Computed values

- U3F12·H2O (Cm): r2SCAN+U bulk modulus B 82 GPa